DFT results

Be2Zn2S3Se in No. 6 was studied in HISS+SOC, where its calculated minimum vertical band gap equals 4.229 eV.